Simulation summary

compound  system  theory  remark  Ir-C distance in the transition state (breaking bond) [Å]  magnitude of the transition state's imaginary frequency (rigid slab) [cm-1]  net Bader charge on the adsorbate in the transition state [e]  zero-point correction to the forward barrier [eV]
reaction Ir(C2H4)2(acac)* → Ir(C2H4)(acac)* + C2H4* on Ir(111)  acac: acetylacetonate  rev-vdW-DF2  it probably has a faster way to split; DFT didn't follow the whole path  2.16  274  0.02  -0.05